{"compound": "Ir(111) at +1.5% strain, 250 °C", "method": "PBE", "ε_d [eV]": -2.33, "lowest ΔE for place exchange with the second layer [eV]": 0.00, "vibrational frequency of the C–O stretch of CO on the atop site [cm^-1]": 2045, "CO surface coverage [ML]": 0.50}
{"compound": "Ir/Rh(111), 100 °C", "method": "PBE", "ε_d [eV]": -2.27, "lowest ΔE for place exchange with the second layer [eV]": -0.02, "adsorption energy (ΔE_ads) for CO [eV]": -1.90, "ν(M–CO) of atop CO [cm^-1]": 528, "vibrational frequency of the C–O stretch of CO on the atop site [cm^-1]": 2048}